Simulation summary

SiO2 (I4/m) by DFT-r2SCAN => magnetic moment 0.00 μB/atom
cubic YAlF6 (Fm-3m) by DFT-r2SCAN => bulk modulus 100 GPa
tetragonal Mg4Cr3O13 (I-42m) by DFT-PBE => formation energy -2.12 eV/atom
monoclinic NaCu2InI6 (C2/m) by DFT-HSE06 => theoretical least direct gap 0.62 eV
Cs2Ga2Te3Se (Imm2) by DFT-r2SCAN => density 4.35 g/cm³, cohesive energy 2.98 eV/atom
trigonal Li7NiN2 (P3m1) by DFT-r2SCAN => formation energy -0.22 eV/atom
orthorhombic NaSmO2 (Cccm) by DFT-HSE06 (remark: 4f moments left out) => magnetic moment 0.00 μB/atom
monoclinic Mn2GeO6 (P21) by DFT-r2SCAN => largest altermagnetic splitting 0.28 eV, mean altermagnetic splitting 0.052 eV, lead of the best altermagnetic order over the best other 5.7 meV per magnetic atom
orthorhombic La3PtSi6 (Cmcm) by DFT-r2SCAN => magnetic moment 0.00 μB/atom
Cu3Au-type VPt3 by DFT-r2SCAN => bulk modulus 251 GPa
monoclinic NaLu2TaO6 (P21) by r2SCAN+rVV10 => magnetic moment 0.00 μB/atom
orthorhombic Ga3PSe3 (Cmc21) by DFT-r2SCAN => volume 23.5 Å³/atom